Simulation summary

When a complex of an interstitial manganese atom and substitutional boron in elemental silicon (Si) (charge 0, spin 2, about Cs symmetry, nucleus: Si with 4 Si at 2.35 to 2.47 Å and 1 Mn at 2.41 Å, 2.41 Å from the atom with the most spin) is calculated with r²SCAN on HSE06 geometries, the net spin on the atom (in its Voronoi cell) is 0.078 electrons.
When an oxygen divacancy in monoclinic hafnium(IV) oxide (P21/c, No. 14) (charge -3, spin 1/2, on the O site with 4 Hf at a mean 2.20 Å and the O site with 4 Hf at a mean 2.20 Å, about Ci symmetry, nucleus: Hf with 7 O at 2.06 to 2.26 Å, 3.37 Å from the atom with the most spin, mean of 2 alike) is calculated with PBEsol on HSE06 geometries, the net spin on the atom (in its Voronoi cell) is 0.005 electrons.
When a complex of an interstitial fluorine atom and a fluorine dopant on a carbon site in 4H-carborundum (4H polytype, charge +1, spin 1/2, on the quasi-cubic site of C, about C1 symmetry, nucleus: F with 2 Si at 1.76 to 1.82 Å, part of the defect, 1.82 Å from the atom with the most spin) is calculated with PBEsol on HSE06 geometries (remark: probably depends on the cell's size), the net spin on the atom (in its Voronoi cell) is 0.030 electrons.
When a complex of the nitrogen vacancy and a phosphorus dopant on a silicon site in beta-trisilicon tetranitride (P63/m, No. 176) (charge -1, spin 1/2, on the N site with 3 Si at a mean 1.74 Å, about C1 symmetry, nucleus: Si with 4 N at 1.73 to 1.74 Å, 5.03 Å from the atom with the most spin) is calculated with DD-PBE0 on HSE06 geometries (remark: this charge is never the stable one), the net spin on the atom (in its Voronoi cell) is 0.014 electrons.